First-principles data

EV93 run on Al3Ti2, slab cut parallel to the (100) plane, about 8 Å thick ({110} on the underlying cubic axes) finished: average DOS within approximately ±0.2 eV of the Fermi level = 0.760 states/eV per atom